{"formula": "InVSbO6", "sg": "C2/c", "xc": "r²SCAN+U", "mean atoms-in-molecules (AIM) charge on In [e]": 2.07, "mean atoms-in-molecules (AIM) charge on V [e]": 2.24, "mean atoms-in-molecules (AIM) charge on Sb [e]": 3.07, "mean atoms-in-molecules (AIM) charge on O [e]": -1.23}
{"formula": "barium zirconium selenide (BaZrSe3)", "sg": "Pm-3m", "xc": "r²SCAN+rVV10", "mean atoms-in-molecules (AIM) charge on Ba [e]": 1.56, "mean atoms-in-molecules (AIM) charge on Zr [e]": 2.06, "mean atoms-in-molecules (AIM) charge on Se [e]": -1.21}
{"formula": "C13H9CoNO5", "sg": "C2/c", "xc": "r²SCAN+rVV10", "mean atoms-in-molecules (AIM) charge on N [e]": -0.75, "mean atoms-in-molecules (AIM) charge on H [e]": 0.09, "mean atoms-in-molecules (AIM) charge on Co [e]": 1.49, "mean atoms-in-molecules (AIM) charge on C [e]": 0.32, "mean atoms-in-molecules (AIM) charge on O [e]": -1.15}
{"formula": "BaMg8Al4", "sg": "I4/mmm", "xc": "DFT-r2SCAN", "mean atoms-in-molecules (AIM) charge on Ba [e]": 0.96, "mean atoms-in-molecules (AIM) charge on Al [e]": -2.39}
{"formula": "manganese silicon nitride (MnSiN2)", "sg": "Pna21", "xc": "DFT-r2SCAN", "mean atoms-in-molecules (AIM) charge on Mn [e]": 1.31, "mean atoms-in-molecules (AIM) charge on Si [e]": 3.17, "mean atoms-in-molecules (AIM) charge on N [e]": -2.24}
{"formula": "Tl2Cd2TeO6", "sg": "C2/m", "xc": "DFT-r2SCAN", "mean atoms-in-molecules (AIM) charge on Tl [e]": 0.75, "mean atoms-in-molecules (AIM) charge on Cd [e]": 1.30, "mean atoms-in-molecules (AIM) charge on Te [e]": 3.31, "mean atoms-in-molecules (AIM) charge on O [e]": -1.24}
{"formula": "BaPd2Si", "sg": "Cmcm", "xc": "DFT-r2SCAN", "mean atoms-in-molecules (AIM) charge on Ba [e]": 1.25, "mean atoms-in-molecules (AIM) charge on Pd [e]": -0.75, "mean atoms-in-molecules (AIM) charge on Si [e]": 0.25}
{"formula": "Rb3K(SeO3)2", "sg": "P-3m1", "xc": "DFT-r2SCAN", "mean atoms-in-molecules (AIM) charge on Rb [e]": 0.87, "mean atoms-in-molecules (AIM) charge on K [e]": 0.87, "mean atoms-in-molecules (AIM) charge on Se [e]": 1.92, "mean atoms-in-molecules (AIM) charge on O [e]": -1.22}
{"formula": "ordered ScGa0.5Al1.5", "sg": "Fmmm", "xc": "DFT-r2SCAN", "mean atoms-in-molecules (AIM) charge on Sc [e]": 1.35, "mean atoms-in-molecules (AIM) charge on Ga [e]": -1.90, "mean atoms-in-molecules (AIM) charge on Al [e]": -0.27}
{"formula": "Mn2OF3", "sg": "Pnma", "xc": "r²SCAN+U", "mean atoms-in-molecules (AIM) charge on Mn [e]": 1.79, "mean atoms-in-molecules (AIM) charge on O [e]": -1.19, "mean atoms-in-molecules (AIM) charge on F [e]": -0.80}
{"formula": "Ba2CaZn3F12", "sg": "R-3m", "xc": "DFT-r2SCAN", "mean atoms-in-molecules (AIM) charge on Ba [e]": 1.74, "mean atoms-in-molecules (AIM) charge on Ca [e]": 1.74, "mean atoms-in-molecules (AIM) charge on Zn [e]": 1.51, "mean atoms-in-molecules (AIM) charge on F [e]": -0.81}
{"formula": "Ti4NiInN2", "sg": "P-6m2", "xc": "DFT-r2SCAN", "mean atoms-in-molecules (AIM) charge on Ti [e]": 1.46, "mean atoms-in-molecules (AIM) charge on Ni [e]": -1.19, "mean atoms-in-molecules (AIM) charge on In [e]": -0.85, "mean atoms-in-molecules (AIM) charge on N [e]": -1.89}
{"formula": "Rb3H2(BH4)", "sg": "Cmc21", "xc": "DFT-r2SCAN", "mean atoms-in-molecules (AIM) charge on Rb [e]": 0.81, "mean atoms-in-molecules (AIM) charge on B [e]": 1.78, "mean atoms-in-molecules (AIM) charge on H [e]": -0.70}
{"formula": "Mg2CdZn2Se5", "sg": "Imm2", "xc": "r²SCAN+rVV10", "mean atoms-in-molecules (AIM) charge on Mg [e]": 1.65, "mean atoms-in-molecules (AIM) charge on Cd [e]": 0.80, "mean atoms-in-molecules (AIM) charge on Zn [e]": 0.84, "mean atoms-in-molecules (AIM) charge on Se [e]": -1.16}
{"formula": "Y5Fe2Au", "sg": "I4/mcm", "xc": "DFT-r2SCAN", "mean atoms-in-molecules (AIM) charge on Y [e]": 1.34, "mean atoms-in-molecules (AIM) charge on Fe [e]": -1.93, "mean atoms-in-molecules (AIM) charge on Au [e]": -2.83}
{"formula": "Tl4HgBr6", "sg": "P4/mnc", "xc": "r²SCAN+rVV10", "mean atoms-in-molecules (AIM) charge on Tl [e]": 0.68, "mean atoms-in-molecules (AIM) charge on Hg [e]": 0.70, "mean atoms-in-molecules (AIM) charge on Br [e]": -0.57}
{"formula": "Tl2USnSe4", "sg": "P2/m", "xc": "r²SCAN+rVV10", "mean atoms-in-molecules (AIM) charge on Tl [e]": 0.55, "mean atoms-in-molecules (AIM) charge on U [e]": 1.93, "mean atoms-in-molecules (AIM) charge on Sn [e]": 0.96, "mean atoms-in-molecules (AIM) charge on Se [e]": -1.00}
{"formula": "SrPtCuIn5", "sg": "Imm2", "xc": "DFT-r2SCAN", "mean atoms-in-molecules (AIM) charge on Sr [e]": 1.42, "mean atoms-in-molecules (AIM) charge on Pt [e]": -1.42, "mean atoms-in-molecules (AIM) charge on Cu [e]": -0.55, "mean atoms-in-molecules (AIM) charge on In [e]": 0.11}
{"formula": "Co3Sn2Se2", "sg": "R-3m", "xc": "DFT-r2SCAN", "mean atoms-in-molecules (AIM) charge on Co [e]": 0.02, "mean atoms-in-molecules (AIM) charge on Sn [e]": 0.58, "mean atoms-in-molecules (AIM) charge on Se [e]": -0.62}
{"formula": "K2ScF5", "sg": "C2/m", "xc": "DFT-r2SCAN", "mean atoms-in-molecules (AIM) charge on K [e]": 0.90, "mean atoms-in-molecules (AIM) charge on Sc [e]": 2.22, "mean atoms-in-molecules (AIM) charge on F [e]": -0.81}
{"formula": "bcc palladium", "xc": "DFT-r2SCAN", "mean atoms-in-molecules (AIM) charge on Pd [e]": 0.00}
{"formula": "YbAuAl", "sg": "Pnma", "xc": "DFT-r2SCAN", "mean atoms-in-molecules (AIM) charge on Yb [e]": 1.40, "mean atoms-in-molecules (AIM) charge on Au [e]": -2.65, "mean atoms-in-molecules (AIM) charge on Al [e]": 1.24}
{"formula": "V12RhAl3", "sg": "Pmmm", "xc": "DFT-r2SCAN", "mean atoms-in-molecules (AIM) charge on V [e]": 0.26, "mean atoms-in-molecules (AIM) charge on Rh [e]": -2.00, "mean atoms-in-molecules (AIM) charge on Al [e]": -0.39}
{"formula": "BaSr2Au2", "sg": "P4/mbm", "xc": "DFT-r2SCAN", "mean atoms-in-molecules (AIM) charge on Ba [e]": 0.60, "mean atoms-in-molecules (AIM) charge on Sr [e]": 1.27, "mean atoms-in-molecules (AIM) charge on Au [e]": -1.57}
{"formula": "La8Nb7O22", "sg": "Ccc2", "xc": "DFT-r2SCAN", "mean atoms-in-molecules (AIM) charge on La [e]": 2.06, "mean atoms-in-molecules (AIM) charge on Nb [e]": 1.81, "mean atoms-in-molecules (AIM) charge on O [e]": -1.32}
{"formula": "NiPd2Ag", "sg": "P4/mmm", "xc": "DFT-r2SCAN", "mean atoms-in-molecules (AIM) charge on Ni [e]": 0.35, "mean atoms-in-molecules (AIM) charge on Pd [e]": -0.22, "mean atoms-in-molecules (AIM) charge on Ag [e]": 0.09}
{"formula": "Hf8Pd3In", "sg": "P4/mmm", "xc": "DFT-r2SCAN", "mean atoms-in-molecules (AIM) charge on Hf [e]": 0.76, "mean atoms-in-molecules (AIM) charge on Pd [e]": -1.52, "mean atoms-in-molecules (AIM) charge on In [e]": -0.97}
{"formula": "Cr4P3", "sg": "Cmcm", "xc": "DFT-r2SCAN", "mean atoms-in-molecules (AIM) charge on Cr [e]": 0.91, "mean atoms-in-molecules (AIM) charge on P [e]": -1.22}
{"formula": "KTlGa2Br8", "sg": "R-3", "xc": "r²SCAN+rVV10", "mean atoms-in-molecules (AIM) charge on K [e]": 0.87, "mean atoms-in-molecules (AIM) charge on Tl [e]": 0.78, "mean atoms-in-molecules (AIM) charge on Ga [e]": 1.40, "mean atoms-in-molecules (AIM) charge on Br [e]": -0.56}
{"formula": "Rb3TeO4F", "sg": "P-43m", "xc": "DFT-r2SCAN", "mean atoms-in-molecules (AIM) charge on Rb [e]": 0.89, "mean atoms-in-molecules (AIM) charge on Te [e]": 3.11, "mean atoms-in-molecules (AIM) charge on O [e]": -1.22, "mean atoms-in-molecules (AIM) charge on F [e]": -0.88}
{"formula": "Zr2AuAl", "sg": "Pmmm", "xc": "DFT-r2SCAN", "mean atoms-in-molecules (AIM) charge on Zr [e]": 1.09, "mean atoms-in-molecules (AIM) charge on Au [e]": -1.90, "mean atoms-in-molecules (AIM) charge on Al [e]": -0.29}
{"formula": "Ba6IrAu", "sg": "C2/m", "xc": "r²SCAN+rVV10", "mean atoms-in-molecules (AIM) charge on Ba [e]": 0.63, "mean atoms-in-molecules (AIM) charge on Ir [e]": -2.16, "mean atoms-in-molecules (AIM) charge on Au [e]": -1.62}